First-principles data

crystal, space group, theory, remark, result
C8H4Cu3IN8, C2/m, HSE, -, computed least direct gap 3.07 eV; computed band gap with spin-orbit coupling 2.96 eV; computed least direct gap with spin-orbit coupling 2.96 eV
plutonium sesquicarbide, I-43d, r²SCAN, -, states at Fermi level with spin-orbit coupling 0.60 per eV per atom
CsNaPbF6, P312, r²SCAN, -, electron density of states mass 1.3 m_e; effective density of conduction states at 300 K 3.9e+19 per cm³; distance to the next conduction band 4.35 eV; hole mass 7.7 m_e; hole density of states mass 21 m_e; effective density of valence states at 300 K 2.5e+21 per cm³
Ba2RhPd3Sn4, P-4m2, r²SCAN, -, permittivity at 633 nm (ε1) -8.1; permittivity at 633 nm (ε2) 12
TbTmS2Br2, Pmm2, r2SCAN+rVV10, -, mean electron effective mass 0.81 m_e
VCo6Ga, P4/mmm, r²SCAN, -, field gradient Vzz (V) 0.22 ×10²¹ V/m²; field gradient's asymmetry (V) 0.00; quadrupole coupling size (V) 0.282 MHz; highest NQR line (V) 0.060 MHz; field gradient Vzz (Ga) 0.47 ×10²¹ V/m²; field gradient's asymmetry (Ga) 0.00
Tl6Ge2O7, P-3, HSE, -, computed least direct gap 2.31 eV; computed band gap with spin-orbit coupling 2.16 eV; computed least direct gap with spin-orbit coupling 2.22 eV
ScPdPtIn, F-43m, r²SCAN, -, mean Bader charge (Sc) 1.67 e; mean Bader charge (Pd) -0.78 e; mean Bader charge (Pt) -1.44 e; mean Bader charge (In) 0.55 e
iron tetrafluoride, P21/c, HSE, -, sizes of the largest moments within atomic spheres (Fe) 3.18 μB
RbNdSiSe4, P21/m, HSE, 4f levels left out, computed band gap 2.75 eV
alpha-potassium alanate, -, r²SCAN, -, elastic constant (C44) 5.4 GPa; elastic constant (C55) 9.2 GPa; elastic constant (C66) 10.6 GPa
Ti3Ru2Sn3, P-62m, r²SCAN, -, quadrupole coupling size (Ru) 26.7 MHz; highest NQR line (Ru) 8.02 MHz; field gradient Vzz (Sn) -13.0 ×10²¹ V/m²; field gradient's asymmetry (Sn) 0.53